{"compound": "Sc₅Si₃", "space_group": "P6₃/mcm", "system": "Mo_Sc center (15-fold site), sublattice concentration 1/20", "method": "GGA-PBEsol", "DOS near E_F (about ±0.4 eV) [states/eV per atom]": 0.689}
{"compound": "TiPtAl", "space_group": "P6₃/mmc", "method": "BEEF-vdW", "DOS near E_F (about ±0.4 eV) [states/eV per atom]": 0.758}
{"compound": "YNi₆Ge₆", "space_group": "P6/mmm", "method": "GGA-PBEsol", "DOS near E_F (about ±0.4 eV) [states/eV per atom]": 0.532, "G_VRH [GPa]": 70.67, "VRH-averaged elastic modulus E [GPa]": 184.2, "C11 [GPa]": 229.8, "C12 [GPa]": 113.3, "C13 [GPa]": 93.07}
{"compound": "Co4Ni3", "space_group": "P63/m", "system": "neutral Ni-on-Co antisite (next to 7 Co and 5 Ni), 28-atom cell", "method": "HSE", "remark": "doubtful: the cells may be in different spin or electronic states, so their differences needn't come from the stated change", "DOS near E_F (about ±0.4 eV) [states/eV per atom]": 0.224, "spin polarization near the Fermi level [%]": -3.74, "total magnetization of the cell [μB]": 40.92, "largest single-site spin moment (m_max) [μB]": 2.163}
{"compound": "Sr₂Pd", "space_group": "I4/mmm", "system": "Pt_Pd center, sublattice concentration 1/9", "method": "GGA-PBEsol", "DOS near E_F (about ±0.4 eV) [states/eV per atom]": 0.632}
{"compound": "L12 MnNi₃", "system": "W_Ni center, sublattice concentration 1/24", "method": "GGA-PBEsol", "DOS near E_F (about ±0.4 eV) [states/eV per atom]": 1.043, "spin polarization near the Fermi level [%]": 12.38, "largest single-site spin moment (m_max) [μB]": 3.097}
{"compound": "CaNi6As4", "space_group": "P-6m2", "method": "rMS-RPBEl", "DOS near E_F (about ±0.4 eV) [states/eV per atom]": 0.577}
{"compound": "Ag2Sn", "space_group": "C2/m", "method": "HSEsol", "DOS near E_F (about ±0.4 eV) [states/eV per atom]": 0.287}
{"compound": "rocksalt cadmium monoxide", "system": "Er_Cd center, sublattice concentration 1/16", "method": "AM05+U", "DOS near E_F (about ±0.4 eV) [states/eV per atom]": 0.049, "spin polarization near the Fermi level [%]": -22.67, "total magnetization of the cell [μB]": 2.97, "largest single-site spin moment (m_max) [μB]": 2.922}
{"compound": "C15 NbCr2", "space_group": "Fd-3m", "system": "Hf substituting for Nb, 1 in 8", "method": "MS2", "DOS near E_F (about ±0.4 eV) [states/eV per atom]": 0.958}
{"compound": "AgAl₇", "space_group": "R-3m", "system": "neutral Alᵢ center, calculated in a cell of 32 atoms", "method": "LDA", "DOS near E_F (about ±0.4 eV) [states/eV per atom]": 0.330}
{"compound": "TaW₃Se₈", "space_group": "Imm2", "method": "HSE06+D3(BJ)", "DOS near E_F (about ±0.4 eV) [states/eV per atom]": 0.207}
{"compound": "ZrPt₁₂In₃", "space_group": "P4/mmm", "system": "Ga_In center (site 2 of 2), sublattice concentration 1/6", "method": "GGA-PBEsol", "DOS near E_F (about ±0.4 eV) [states/eV per atom]": 0.567}
{"compound": "Ti₂TaNbC₃", "space_group": "R3m", "method": "WC", "DOS near E_F (about ±0.4 eV) [states/eV per atom]": 0.564}
{"compound": "CrB-type manganese monoboride", "system": "Ti_Mn center, sublattice concentration 1/12", "method": "GGA-PBEsol", "DOS near E_F (about ±0.4 eV) [states/eV per atom]": 0.643, "spin polarization near the Fermi level [%]": 18.80, "total magnetization of the cell [μB]": 15.97, "largest single-site spin moment (m_max) [μB]": 1.616}
{"compound": "ordered Zr₁.₅Ti₁.₅TaSi₄", "space_group": "Pm", "method": "GGA-PBEsol", "DOS near E_F (about ±0.4 eV) [states/eV per atom]": 0.473}
{"compound": "CaLa2Pd3", "space_group": "P4/mmm", "method": "GGA-PBEsol", "DOS near E_F (about ±0.4 eV) [states/eV per atom]": 0.644}
{"compound": "VWMoRu", "space_group": "F-43m", "method": "HSE", "DOS near E_F (about ±0.4 eV) [states/eV per atom]": 0.751}
{"compound": "Ca₃Hf₂TaN₆", "space_group": "C2/m", "method": "r²SCAN", "DOS near E_F (about ±0.4 eV) [states/eV per atom]": 0.155}
{"compound": "Sn₃Ge₈Si₃", "space_group": "Cm", "method": "r²SCAN", "DOS near E_F (about ±0.4 eV) [states/eV per atom]": 0.055}
{"compound": "Cu3Au-type PdCu₃", "system": "Ir_Pd center, sublattice concentration 1/8", "method": "r²SCAN+SOC", "DOS near E_F (about ±0.4 eV) [states/eV per atom]": 0.427}
{"compound": "anti-CdI2-type ditantalum carbide", "method": "LDA", "DOS near E_F (about ±0.4 eV) [states/eV per atom]": 0.285}
{"compound": "NbAl₁₇", "space_group": "R3m", "method": "vdW-DF3-opt1", "DOS near E_F (about ±0.4 eV) [states/eV per atom]": 0.432}
{"compound": "VMoO5", "space_group": "Cm", "method": "rev-vdW-DF2", "DOS near E_F (about ±0.4 eV) [states/eV per atom]": 0.257}